First-principles data

At the DFT (r2SCAN) level, tetragonal ordered CaSn0.5Ge0.5As2 (I-4, tetragonal) shows a volume of 27.6 A^3/atom.
According to DFT (r2SCAN), orthorhombic HgP2 (Pna2_1, orthorhombic) (uniaxially strained by -0.75% along [001]) has a strain energy of 0.270 meV atom⁻¹ and an axial stress under uniaxial loading (tensile positive) of -0.495 GPa.
At the DFT (r2SCAN) level, trigonal ordered Cd0.875Hg0.125Te (P3m1, trigonal) shows a lowest zone-center optical phonon frequency (negative if imaginary) of 13.68 cm⁻¹, a direction-averaged lattice contribution to the thermal conductivity at 300 K of 2.084 W m-1 K-1, a basal-plane (⊥ c) lattice thermal conductivity at T = 300 K of 2.197 W m-1 K-1, a c-axis lattice thermal conductivity at 300 K of 1.857 W m-1 K-1 and a mean κ_lat of the monoisotopic crystal at T = 300 K of 2.101 W m-1 K-1.
At the r2SCAN+rVV10 level, tetragonal Ru3Nb2Mg (P4/mmm, tetragonal) shows a formation energy of -0.35 eV/atom.
According to DFT (r2SCAN), triclinic Zn2Au8ScHf (P-1, triclinic) (under 1.5 GPa pressure) has a cell parameter a of 4.986 Å, a b lattice parameter of 6.962 Å, a c of 7.093 Å, a ρ of 15.47 g/cm^3, an average nearest-neighbor distance of 2.762 Å and a minimum distance from Zn to its nearest neighbors of 2.688 Å.
According to r2SCANh, ZnSiO3 (R3c) has a calculated Eg of 5.62 eV.
At the r2SCAN-L level, hexagonal La3Ca (P-6m2, hexagonal) (remark: doubtful) shows a mean Fermi speed of 1.801 10⁵ m/s.
According to r2SCAN+rVV10, palmierite (PbK2S2O8) has a formation energy of -1.93 eV/atom.
At the DFT (PBEsol) level, Ru2O5 (C2/m) shows an elastic Debye temperature θD of 452.4 K.
At the r2SCAN+SOC level, orthorhombic Al3Ru6TaZr2 (Cmmm, orthorhombic) (constrained to the Zr2TaRu6In3 lattice) shows a mean density of states in a window of roughly ±0.4 eV centred on EF of 0.480 states/eV per atom.
According to hybrid DFT (HSE06), tetragonal ordered In2P0.5Sb0.5Bi (P-4m2, tetragonal) has a volume of 34.0 A^3/atom.
According to DFT (PBEsol), tetragonal CdRbF2Br (P4mm, tetragonal) has a low-frequency dielectric constant of 5.6.
According to DFT (r2SCAN), trigonal ordered RuSi0.5Ge1.5 (P3m1, trigonal) (constrained to the Sn2SiGe3 lattice) (remark: doubtful: a control may not isolate what it is meant to, or may not be quite as described) has an average nearest-neighbor distance of 2.364 Å and a mean distance d_avg of the 4 nearest atoms from the Ru site of 2.411 Å.
At the DFT (r2SCAN) level, monoclinic Al2In2N3Sb (Cm, monoclinic) shows a formation energy of -0.37 eV/atom.
At the SCAN level, cubic InPtNb (F-43m, cubic) shows a volume of 19.7 A^3/atom.
According to AM05, hexagonal GaHf2C (P6_3/mmc, hexagonal) has a volume of 15.9 A^3/atom.